First-principles data

- bare TiN(100) surface, reaction Mo(CO)6 → Mo(CO)5* + CO* at a full inhibitor layer of butylamine (bound by BuNH2 → C4H10N* + ½ H2; 5.6 per nm²), 1.78 nm² cell: r2SCAN+rVV10 (remark: not checked against measurements; from a constrained structure, not a true saddle) apparent activation energy relative to the separated reactants 3.56 eV, change in transition-state energy on inhibition, inhibited minus uninhibited, most favourable site on each surface 4.64 eV
- bare W(110), MoCl5 adsorbed on a full inhibitor layer of phenol (bound by phenol → C6H5O* + ½ H2; 2.7 per nm²), 1.48 nm² cell: r2SCAN+rVV10 (remark: not checked against measurements) molecular adsorption energy, E(surface + molecule) − E(surface) − E(molecule) -2.15 eV
- amorphous SiO2 with 4.1 OH/nm², reaction [C8H17O3P]H* + Ru(EtCp)2 → [C8H17O3P]Ru(EtCp)* + EtCpH (Ru(EtCp)2 = bis(ethylcyclopentadienyl)ruthenium) at a full inhibitor layer of octylphosphonic acid (bound by OctPO3H2 + OH* → PC8H18O3* + H2O; 4.1 per nm²), less one molecule per cell,, 1.45 nm² cell, gas at 10 Pa: transition-state theory on r2SCAN+rVV10 (remark: not checked against measurements; one patch of a glass that a learned potential made; the reference layer relaxed to a lower form; the separated products may be too high; the slab has a lower form; with estimated vibrations) Arrhenius activation energy for desorption of the gaseous product at 250 °C 1.58 eV, log10(A_des / s⁻¹) for the gaseous product at 250 °C 20.5, log10 of the desorption rate constant of the gaseous product in s⁻¹ at 250 °C 5.2
- OH-terminated wz-CoO(0001), 5.7 bridge-bonded OH per nm², a model for cobalt's native oxide, reaction HfCl4 → HfCl3* + Cl* at a full inhibitor layer of (dimethylamino)trimethylsilane (bound by SiMe3(NMe2) + H* → SiC3H9* + C2H7N; 2.8 per nm²), less one molecule per cell,, 1.40 nm² cell: r2SCAN+rVV10 (remark: not checked against measurements) apparent activation energy relative to the separated reactants -3.12 eV, energy barrier with respect to the adsorbed state 0.18 eV, change in transition-state energy on inhibition, inhibited minus uninhibited, most favourable site on each surface -0.36 eV, final-state energy with products adsorbed, relative to reactants at infinite separation -3.36 eV
- amorphous MoO3 with an OH density of 4.1 nm⁻², as a model of native Mo oxide, reaction O-H* + MoO2Cl2 → O-MoO2Cl* + HCl at a full inhibitor layer of ethanol (bound by EtOH + OH* → C2H5O* + H2O; 3.4 per nm²), less one molecule per cell,, 1.46 nm² cell: rev-vdW-DF2//r2SCAN+rVV10 (remark: not checked against measurements; one patch of a glass that a learned potential made) final-state energy with products adsorbed, relative to reactants at infinite separation -0.23 eV
- amorphous HfO2 with 6.7 OH/nm², reaction imidazole* → imidazole at a full inhibitor layer of imidazole (bound by imidazole + OH* → C3H3N2* + H2O; 3.3 per nm²), 1.19 nm² cell: HSE06-D3(BJ)//r2SCAN+rVV10 (remark: r2SCAN+rVV10 missed its lab check on layers' densities and losses; one patch of a glass that a learned potential made) ΔEr (gaseous product desorbed) 1.82 eV
- clean ruthenium (0001) surface, reaction [C11H26NSi]* + Hf(NMe2)4 → NMe2* + [C11H26NSi]Hf(NMe2)3* (Hf(NMe2)4 = tetrakis(dimethylamido)hafnium) at a full inhibitor layer of (dimethylamino)dimethyl(octyl)silane (bound by SiMe2(nOct)(NMe2) → SiC12H28N* + ½ H2; 1.9 per nm²), less one molecule per cell,, 1.57 nm² cell, gas at 10 Pa: transition-state theory on r2SCAN+rVV10 (remark: not checked against measurements; from a constrained structure, not a true saddle; the final products' energy is unknown; the reference layer relaxed to a lower form; with estimated vibrations) base-10 logarithm of the per-site net rate in s⁻¹ at 150 °C, assuming no competing reactions -23.0, base-10 logarithm of the per-site net rate in s⁻¹ at 250 °C, assuming no competing reactions -19.8, base-10 logarithm of the per-site net rate in s⁻¹ at 350 °C, assuming no competing reactions -17.7
- clean WC(0001) (W-terminated), bis(cyclopentadienyl)ruthenium adsorbed, 0.88 nm² cell, gas at 10 Pa: transition-state theory on optB88-vdW//r2SCAN+rVV10 (remark: not checked against measurements; a lower, reacted state exists; the adsorbed molecule has a nearly broken bond) lg θeq for molecular adsorption at 250 °C, with no reactions considered 0.0
- dimerized Si(100)-(2×1) surface saturated with one H atom per dimer atom, MoO2Cl2 adsorbed, 1.18 nm² cell: transition-state theory on optB88-vdW//r2SCAN+rVV10 (remark: not checked against measurements; a lower, reacted state exists) log10 of the molecular desorption rate constant in s⁻¹ at 150 °C 11.5, log10 of the molecular desorption rate constant in s⁻¹ at 250 °C 12.5
- clean molybdenum (110) surface, reaction MoCl5 → MoCl4* + Cl* at a full inhibitor layer of FC6H4NH2 (bound by FC6H4NH2 → C6H5NF* + ½ H2; 2.6 per nm²), 1.54 nm² cell: rev-vdW-DF2//r2SCAN+rVV10 (remark: not checked against measurements; from a constrained structure, not a true saddle; the inhibitors move aside, over an unknown barrier) apparent activation energy relative to the separated reactants -1.88 eV
- bare TiC(100) surface, reaction Ru(EtCp)2 → C14H17Ru* + H* (by C-H scission; Ru(EtCp)2 = bis(ethylcyclopentadienyl)ruthenium) at a full inhibitor layer of butanethiol (bound by BuSH → C4H9S* + H*; 2.5 per nm²), 1.21 nm² cell, gas at 10 Pa: transition-state theory on optB88-vdW//r2SCAN+rVV10 (remark: not checked against measurements; an unconfirmed saddle; with estimated vibrations) Arrhenius activation energy Ea with the adsorbed state as initial state, T = 250 °C 2.38 eV, log10 k_fwd (k_fwd in s⁻¹, adsorbed reactant) at 250 °C -9.9, log10 of the reverse rate constant in s⁻¹ at 250 °C 5.9, log10(r_fwd / s⁻¹) per site at 250 °C, reverse reaction neglected -12.7
- clean platinum (111) surface, MoO2Cl2 adsorbed on a full inhibitor layer of acetic acid (bound by AcOH → C2H3O2* + ½ H2; 7.2 per nm²), less one molecule per cell,, 1.67 nm² cell: r2SCAN+rVV10 (remark: not checked against measurements) molecular adsorption energy, E(surface + molecule) − E(surface) − E(molecule) -0.75 eV
- amorphous WO3 with 4.1 OH per nm² (a model of tungsten's native oxide), carrying the product of O-H* + Ru(dmpd)2 → O-Ru(dmpd)* + Hdmpd, reaction Ru(dmpd)* + H2 → RuH(dmpd)* + H* (with that H on an atom that held the fragment), 1.46 nm² cell, gas at 10 Pa: transition-state theory on rev-vdW-DF2//r2SCAN+rVV10 (remark: not checked against measurements; an unconfirmed saddle; one patch of a glass that a learned potential made; the path was followed in a higher electronic state; the precursor's own reaction is doubtful; with estimated vibrations) log10 k_fwd (k_fwd in s⁻¹, adsorbed reactant) at 250 °C -1.7
- clean copper (110) surface, reaction MoCl5 → MoCl4* + Cl* at a full inhibitor layer of butanethiol (bound by BuSH → C4H9S* + ½ H2; 5.6 per nm²), less one molecule per cell,, 1.08 nm² cell, gas at 10 Pa: transition-state theory on optB88-vdW//r2SCAN+rVV10 (remark: not checked against measurements; from a constrained structure, not a true saddle; the adsorbed precursor is ionized, so this holds only at about one per cell; the inhibitors move aside, over an unknown barrier; the top may be a constrained point on the way into the layer; with estimated vibrations) Arrhenius activation energy Ea with the adsorbed state as initial state, T = 400 °C 0.30 eV, log10 k_fwd (k_fwd in s⁻¹, adsorbed reactant) at 400 °C 9.9
- non-crystalline RuO2 skin on Ru(0001) carrying 3.8 OH groups per nm² (native oxide of ruthenium, modelled), inhibitor layer of 3-hexyne (bound by hexyne → C6H10*), 1.57 nm² cell: r2SCAN+rVV10 (remark: this method missed its lab check on layers' densities and losses; one more molecule would fit; one patch of a glass that a learned potential made) reaction energy per newly adsorbed molecule as the surface density rises from 0 to 0.6 molecules/nm² -3.35 eV
- AlN(0001), with NH2 on three in four of the top Al atoms and NH3 on the rest, carrying the product of Ru(PhEt)(Et-chd) → Ru(PhEt)* + Et-chd, H2 adsorbed, 1.00 nm² cell, gas at 10 Pa: transition-state theory on rev-vdW-DF2//r2SCAN+rVV10 (remark: not checked against measurements; includes a rearrangement of the surface; the polar slab has an unscreened field; the precursor's own reaction is doubtful) lg θeq for molecular adsorption at 250 °C, with no reactions considered -6.8